Simulation summary

crystal, symmetry, method, result
Eu2PBr, R-3m, r2SCAN+rVV10, elastic constant (C11) 78.2 GPa; elastic constant (C12) 18.0 GPa; elastic constant (C13) 23.9 GPa; elastic constant (C33) 55.9 GPa; elastic constant (C44) 32.7 GPa; elastic constant (C14) 11.1 GPa
intermetallic Cu2Au3, I4/mmm, DFT (r2SCAN), interband ε2 (3 eV) 7.6; interband ε2 (5 eV) 5.1
strontium copper scandium telluride (SrCuScTe3), P2_1/m, hybrid DFT (HSE06), calculated least direct gap 0.84 eV; calculated band gap with spin-orbit coupling 0.68 eV; calculated least direct gap with spin-orbit coupling 0.68 eV
CaMgO2, Pmmn, DFT (r2SCAN), hydrostatic bulk modulus 135 GPa